Simulation summary

Mo1 Si2 in I4/mmm, No. 139, V_Mo-V_Si divacancy / DFT-PBEsol (remark: the same calculation in r2SCAN missed its lab check on diffusion in compounds; a lower path may exist; may not be converged with the cell's size) / basal-plane diffusion activation energy Q, E_f + Em, stoichiometric composition at 300 °C 7.92 eV / defect formation energy plus migration barrier along the c axis, stoichiometric crystal at 300 °C 8.89 eV